Simulation summary

## Sr2ScNbO6 (space group P4/mbm)
r²SCAN results
energy difference ΔE with respect to the I4/m ordered configuration: 60.96 meV per atom